{"compound": "SrCaNi4Sn2", "space_group": "P-6m2", "system": "neutral Ca vacancy, 32-atom cell, from the pure elements", "method": "r2SCAN meta-GGA", "formation energy [eV]": 3.20}
{"compound": "Pt3Sn2SeS9", "space_group": "Cm", "system": "two-dimensional crystal, 2 layers thick", "method": "r2SCAN meta-GGA", "remark": "doubtful", "electron affinity [eV]": 4.88}
{"compound": "TaPd intermetallic", "space_group": "P4/nmm", "system": "Pd-site Mg, site fraction 1/16", "method": "HSE06 hybrid DFT", "density of states within about 0.4 eV of the Fermi level [states/eV per atom]": 0.456}
{"compound": "CoCuIn3 intermetallic", "space_group": "P3m1", "system": "In-site Sn (next to 3 Co and 3 Cu), site fraction 1/18", "method": "HSE06 hybrid DFT", "substitution energy [eV]": -0.03}
{"compound": "CaGeTe2", "space_group": "Pm", "method": "optB88-vdW", "calculated widest gap near the Fermi level [eV]": 1.038, "calculated gap between filled and empty levels [eV]": 1.038}
{"compound": "NbV2Ga2", "space_group": "C2/m", "system": "(001) surface, 9.7 Å film", "method": "DFT (PBEsol)", "surface energy [J/m2]": 2.66}
{"compound": "Sn5Ge8Si", "space_group": "Imm2", "system": "P substituting for Ge (site 6 of 8), 1 in 16", "method": "DFT (PBEsol)", "density of states within about 0.4 eV of the Fermi level [states/eV per atom]": 0.155}
{"compound": "KAlTe2", "space_group": "C2/c", "method": "PET-OMAD-S (machine-learned potential)", "volume [Å³/atom]": 35.3}
{"compound": "Y3ScAg2 intermetallic", "space_group": "P4/mmm", "system": "(110) slab, 7.5 Å thick layer", "method": "PET-OMat-S (machine-learned potential)", "surface energy [J/m2]": 0.86}
{"compound": "titanium vanadium carbide Ti3V2C5", "space_group": "C2/m", "system": "(010) slab, 4.2 Å thick layer", "method": "r2SCAN meta-GGA", "work function [eV]": 3.74}
{"compound": "CaLi4AsP", "space_group": "P2/m", "method": "DFT (PBEsol)", "density [g/cm³]": 2.414, "mean distance to the nearest neighbour [Å]": 2.586, "lattice constant a [Å]": 7.408, "lattice constant b [Å]": 4.276, "lattice constant c [Å]": 7.940, "β of the conventional cell [°]": 108.1}
{"compound": "Li6TaNb4VCo6Al6", "space_group": "P1", "method": "r2SCAN meta-GGA", "shear modulus (Hill average) [GPa]": 88.77, "Young's modulus (Hill average) [GPa]": 219.2, "energy of mixing from Li3TaNb2Co3Al3 and Li3Nb2VCo3Al3 in the Cc structure [meV/atom]": 1.061, "Poisson's ratio (Hill average)": 0.234, "longitudinal speed of sound in a polycrystal [km/s]": 6.480, "transverse speed of sound in a polycrystal [km/s]": 3.817}
{"compound": "In2AlPAs2", "space_group": "P3m1", "system": "Ge substituting for Al (next to 1 As and 3 P), 1 in 8", "method": "DFT-LDA", "remark": "doubtful: the moment doesn't fit the electron count, so bands are partly filled on this k-mesh", "net spin moment of the cell [μB]": 0.595, "largest spin moment on one atom [μB]": 0.128}
{"compound": "MAX-phase Zr2InN", "method": "HISS", "density of states within about 0.4 eV of the Fermi level [states/eV per atom]": 0.314}
{"compound": "KNaRu2O6", "space_group": "C2/c", "method": "HSE06 hybrid DFT", "remark": "not the ground state", "lattice constant a [Å]": 8.148, "lattice constant b [Å]": 13.59, "lattice constant c [Å]": 7.017, "β of the conventional cell [°]": 101.8}
{"compound": "InAlNSb", "space_group": "P3m1", "system": "neutral Sb-on-In antisite (3-fold site), 32-atom cell, from the pure elements", "method": "revTPSS", "remark": "doubtful: it includes the strain energy of another functional's geometry", "formation energy [eV]": 1.27}